Mg₂Au₂Zn (Immm, orthorhombic)
functional: DFT-r2SCAN
DOS at the Fermi level: 0.33 per eV per atom

Cu3Te2 (P4mm)
functional: DFT-r2SCAN
DOS at the Fermi level: 0.37 per eV per atom